Computed values

Formula & Symmetry & Case & Theory & Result \\
\hline
cobalt digermanide & Fm-3m & with the lattice vectors of CoSi2 & DFT-PBEsol & density of states within about 0.2 eV of the Fermi level 0.388 states/eV per atom; mean Fermi velocity 7.055 10⁵ m/s; largest spin moment on one atom 0.000 μB \\
WRu4Al3 & I4/mmm & -0.75% uniaxial deformation along [100] & MACE-MPA-0 (machine-learned potential) & uniaxial stress, positive in tension -2.798 GPa \\
BaZrSi2O7 & C2 & - & HSE06+BSE & binding energy of the lowest direct exciton 1.388 eV; energy of the lowest bright exciton 5.099 eV; refractive index at 589 nm with excitons 1.929 \\
La2PdSi & Amm2 & - & DFT-PBEsol & lowest optical phonon at the zone centre (negative if imaginary) 66.70 cm⁻¹ \\